Compound, Space group, Method, Bare plasma frequency ωpl [eV], Fermi-surface rms average of vF [×10⁵ m/s], Resistivity–mean free path product (ρλ) [×10⁻¹⁶ Ω m²], min. plasma freq. [eV], Drude plasma energy (maximum over directions) [eV], Resistivity–mean free path product along the best axis [×10⁻¹⁶ Ω m²]
Ca4PdZn3, "Pmm2, orthorhombic", r2SCAN, 3.94, 4.76, 16.8, 3.07, 4.66, 12.4